{"formula": "TlGeVBr6", "sg": "P312", "xc": "r²SCAN+U+rVV10", "sizes of spin moments (with spin-orbit coupling, V) [μB]": 1.91, "net spin moment (with spin-orbit coupling) [μB per formula unit]": 2.00}
{"formula": "EuAlTeO6", "sg": "P312, no. 149", "xc": "r²SCAN", "sizes of spin moments (with spin-orbit coupling, Eu) [μB]": 5.94, "net spin moment (with spin-orbit coupling) [μB per formula unit]": 5.98}
{"formula": "potassium actinium copper oxide KAcCuO3", "sg": "C2/m, no. 12", "xc": "r²SCAN+U", "sizes of spin moments (with spin-orbit coupling, Cu) [μB]": 0.53}
{"formula": "iron uranium iodide Fe2UI8", "sg": "C2/m, no. 12", "xc": "r²SCAN+U+rVV10", "sizes of spin moments (with spin-orbit coupling, Fe) [μB]": 3.54, "sizes of spin moments (with spin-orbit coupling, U) [μB]": 2.01}
{"formula": "potassium silver plutonium chloride KAgPuCl5", "sg": "C2/c, no. 15", "xc": "r²SCAN+rVV10", "sizes of spin moments (with spin-orbit coupling, Pu) [μB]": 4.54, "net spin moment (with spin-orbit coupling) [μB per formula unit]": 4.86}
{"formula": "Sr3Fe2TeO9", "sg": "P-3c1, no. 165", "xc": "r²SCAN+U", "sizes of spin moments (with spin-orbit coupling, Fe) [μB]": 3.84}
{"formula": "CeVSbO6", "sg": "P-31c, no. 163", "xc": "r²SCAN+U", "sizes of spin moments (with spin-orbit coupling, Ce) [μB]": 0.27, "sizes of spin moments (with spin-orbit coupling, V) [μB]": 1.39, "net spin moment (with spin-orbit coupling) [μB per formula unit]": 1.99}
{"formula": "CuNpO2(TeO3)2", "sg": "P-1", "xc": "r²SCAN+U+rVV10", "sizes of spin moments (with spin-orbit coupling, Cu) [μB]": 0.69, "sizes of spin moments (with spin-orbit coupling, Np) [μB]": 0.90}
{"formula": "barium tin vanadium fluoride BaSnVF6", "sg": "P1, no. 1", "xc": "r²SCAN+U", "sizes of spin moments (with spin-orbit coupling, V) [μB]": 2.21, "net spin moment (with spin-orbit coupling) [μB per formula unit]": 3.00}
{"formula": "FeSbSe", "sg": "Pmn21, no. 31", "xc": "r²SCAN", "sizes of spin moments (with spin-orbit coupling, Fe) [μB]": 1.46}
{"formula": "Cr4Rh4Pt5 intermetallic", "sg": "I4/m, no. 87", "xc": "r²SCAN", "sizes of spin moments (with spin-orbit coupling, Cr) [μB]": 2.87}
{"formula": "potassium actinium protactinium telluride K2AcPaTe4", "sg": "P2/m, no. 10", "xc": "r²SCAN+rVV10", "sizes of spin moments (with spin-orbit coupling, Pa) [μB]": 1.44, "net spin moment (with spin-orbit coupling) [μB per formula unit]": 1.88}
{"formula": "cesium strontium plutonium oxide Cs4SrPu3O12", "sg": "Im-3m, no. 229", "xc": "r²SCAN", "sizes of spin moments (with spin-orbit coupling, Pu) [μB]": 1.82, "net spin moment (with spin-orbit coupling) [μB per formula unit]": 5.64}
{"formula": "BaSrCu3AmO6", "sg": "P4mm, no. 99", "xc": "r²SCAN", "sizes of spin moments (with spin-orbit coupling, Am) [μB]": 5.17}
{"formula": "K3ScOs2O9", "sg": "P-3m1", "xc": "r²SCAN", "sizes of spin moments (with spin-orbit coupling, Os) [μB]": 0.00}
{"formula": "rubidium neptunium chloride RbNp2Cl8", "sg": "P-1, no. 2", "xc": "r²SCAN+rVV10", "sizes of spin moments (with spin-orbit coupling, Np) [μB]": 3.16, "net spin moment (with spin-orbit coupling) [μB per formula unit]": 6.74}